First-principles data

formula	system	method	remark	result
W on Ga's site with added H near the interface of amorphous SiO2 on amorphous InGaZnO4	2.7 Å into the amorphous InGaZnO4 from interface 1	HSE06 hybrid DFT	one site in one model; one charge is only metastable; the glass itself may hold the carrier; the passivant doesn't stay bonded at the defect; includes a wider rearrangement of the stack; an unsure charge correction; not checked against measurements	(+4/+2) charge transition level above the VBM of amorphous InGaZnO4 3.25 eV
Zn_Al point defect close to the interface of amorphous Al2O3 on amorphous InGaZnO4	a-Al2O3 side, 5.0 Å from interface 1, site with 5 O nearest neighbors	r2SCAN meta-GGA	one site in one model; one charge is only metastable; the glass itself may hold the carrier; the same calculation in HSE06 missed its lab check	(+1/0) charge transition level above the VBM of amorphous InGaZnO4 -0.11 eV
substitutional W on an Ga site with added H near the amorphous HfO2/amorphous InGaZnO4 interface	distance from interface 1 into the amorphous InGaZnO4: 6.1 Å	TASK	one site in one model; a metastable level in HSE06; the glass itself may hold the carrier; includes a wider rearrangement of the stack; an unsure charge correction; not checked against measurements	(+3/+2) charge transition level above the VBM of amorphous InGaZnO4 2.36 eV